A 2D slab of tantalum diselenide (P6₃/mmc) (2 layers) was studied in PBE+D3(BJ), where its nearest-neighbor distance averaged over all atoms equals 2.597 Å, its geometric thickness (center to center of the outermost atoms) equals 9.729 Å and its mean interlayer d-spacing equals 6.359 Å.
Within r²SCAN, a neutral Ge-on-Te antisite (next to 3 Sb and 3 Te) in GST124 (R3̄m) (28-atom cell) is found to have a D(E) averaged from about 0.4 eV below to about 0.4 eV above EF of 0.391 states/eV per atom.
Within HSE06@PBE, LiAg3H4F8 (R-3m) is found to have a computed bandgap of 3.8 eV.
A neutral Pd vacancy in PdTe2 (Pa-3) (24-atom cell) was studied in GGA-PBE, where its mean radial shift ⟨Δr⟩ of the defect's first neighbours (negative if inward) equals -0.012 Å and its max. displacement of host atoms equals 0.073 Å.
The (10-10) surface of NiAs-type MoN (P63/mmc) (7.5 Å film) was studied in GGA-PBEsol, where its nearest-neighbor distance averaged over all atoms equals 2.106 Å, its z_max − z_min of the slab's atomic positions equals 6.287 Å and its shortest interatomic contact equals 2.086 Å.
A neutral Nb-on-Li antisite in ferroelectric lithium niobate (R3c) (40-atom cell) was studied in PW91, where its total spin magnetic moment of the cell equals 1.992 μ_B and its max. atomic spin moment ms equals 0.737 μ_B.
The (11-20) surface of SrPbTe2 (R-3m) (7.1 Å film) was studied in HSE06@PBE, where its ionization potential (IP) equals 4.4 eV.
Within GGA-PBEsol, Ba₂HfZrO₆ (P4/mmm) is found to have a computed largest energy gap near the Fermi level of 3.274 eV and a computed energy gap between occupied and unoccupied states of 3.274 eV.
Within GGA-PBEsol, a neutral O vacancy (site 3 of 5) in SrTiGeO₅ (P2₁/c) (32-atom cell, from the pure elements) is found to have a formation energy E_f of 3.5 eV.
GeBi₂Te₄ (R3̄m) was studied in HSE, where its computed direct band gap equals 0.851 eV. Experimentally, it has a band gap of 0.2 eV (0 K).
Within HSEsol, the (0001) surface of quartz-type germanium dioxide (11.4 Å film) is found to have a computed bandgap of 5.5 eV. Experimentally, bulk GeO2 (hexagonal, quartz type, P3121) has a band gap of 6.6 eV.
Within PET-OMat-S (machine-learned potential), the (010) surface of Y₂Sc₃AlN₆ (C2/m) (9.7 Å film) is found to have a γ_surf of 2.0 J m⁻².
Within MACE-MPA-0 (machine-learned potential), AlGa₃O₆ (Cm) is found to have a mixing energy relative to Ga₂O₃ and Al₂O₃ in the C2/m structure of 1.060 meV per atom.
A Mn atom occupying an Al lattice site (site 2 of 2) in InGa₃Al₂N₆ (P3m1) (1 in 6) was studied in GGA-PBE (remark: doubtful: it includes the strain energy of another functional's geometry), where its substitution energy E_sub equals 2.9 eV.
Within PW91, a neutral Hf vacancy in HfZrCN (R3m) (28-atom cell) is found to have a D(E) averaged from about 0.4 eV below to about 0.4 eV above EF of 0.170 states/eV per atom.
The (101̄0) surface of MgZnO₂ (R3̄m) (5.3 Å film) was studied in PBE+D3, where its electron affinity χ equals 3.8 eV.
The (100) surface of Pd₂InSb (Pmn2₁) (7.9 Å film) was studied in GGA-PBE (remark: doubtful: it includes the strain energy of another functional's geometry), where its γ_surf equals 0.9 J m⁻².
Within r²SCAN, the (010) surface of brookite titanium dioxide (4.6 Å film) is found to have a γ_surf of 0.9 J m⁻². When TiO2 (brookite, Pbca) is measured, the mean surface energy is 1 J/m² (calorimetry).
Within PBE+D3(BJ), a vanadium atom occupying a Ti lattice site in ZrTiTe₄ (P2/m) (1 in 4) is found to have an a-axis length of 6.453 Å, a unit cell dimension b of 3.780 Å, a lattice parameter c of 6.548 Å, a ⟨dNN⟩ (dopant site, 6-fold coordination) of 2.760 Å and a relative change in volume per atom of -0.596 %.
Within GGA-PBE, the (010) surface of Fe2CoPt (Immm) (8.5 Å film) is found to have a γ_surf of 1.9 J m⁻².
zinc-blende SiGe was studied in WC, where its computed bandgap equals 0.5 eV. Experiment gives Si0.5Ge0.5 (alloy, amorphous) an optical gap of 1.45 eV (film, hydrogenated a-Si,Ge:H, about 50 at.% Ge, glow discharge, Tauc plot).
Within LDA, a 2D slab of HfSTe (P3m1) (2 layers) (remark: doubtful) is found to have a workfunction of 5.2 eV.
The (010) surface of Hf4CN (Cmmm) (11.3 Å film) was studied in GGA-PBEsol, where its γ_surf equals 2.4 J m⁻².
Within GGA-PBEsol, CoCu₂ (I4/mmm) is found to have a D(E) averaged from about 0.2 eV below to about 0.2 eV above EF of 0.824 states/eV per atom, an avg. Fermi velocity vF of 3.544 10⁵ m/s, a spin polarization P close to the Fermi level of -61.65 % and a max. atomic spin moment ms of 1.575 μ_B.
A neutral S vacancy in Cd2SSe (P3m1) (36-atom cell, from the pure elements) was studied in r²SCAN (remark: doubtful: it includes the strain energy of another functional's geometry), where its formation energy E_f equals 3.4 eV.
Within GGA-PBEsol, the (110) surface of CoCuAl (F-43m) (7.7 Å film) is found to have a γ_surf of 0.7 J m⁻².
A Pb atom occupying an In lattice site (site 1 of 3) in In₃GaSe₃S (P3m1) (under +3% of biaxial strain in the (0001) plane (on the ordered crystal's own axes), 1 in 12) was studied in MACE-MPA-0+D3(BJ) (machine-learned potential), where its substitution energy E_sub equals 0.9 eV.
The (110) surface of AlSb (F-43m) (10.9 Å film) was studied in r²SCAN, where its γ_surf equals 0.7 J m⁻².
Within GGA-PBE, a neutral Ga-on-Al antisite (site 3 of 3) in Ga5Al3As8 (P3m1) (48-atom cell, from the pure elements) (remark: doubtful) is found to have a formation energy E_f of 0.3 eV.
CdZnTe₂ (R3m) was studied in GGA-PBEsol, where its formation energy from the elements equals -0.4 eV per atom.
Within PET-MAD-S 1.6+D3(BJ) (machine-learned potential), a 2D slab of Sn₃S₅Se (Cm) (2 layers) is found to have a cleaving energy of 0.3 J m⁻².
InGaSbAs (R3m) was studied in GGA-PBEsol, where its formation energy from the elements equals -0.2 eV per atom.